Simulation summary

trigonal LiThSnP₃ (P3̄m1) was studied in an optimally tuned hybrid (PBE-based, with a spin-orbit correction), where its calculated lowest direct band gap minus fundamental band gap from the optimally tuned hybrid equals 0.00 eV.